compound  theory  remark  diffusion barrier of the Mg_RhV_Rh pair [eV]
volume diffusion of magnesium in rhodium  RPBE  the same calculation in r2SCAN missed its lab check  1.68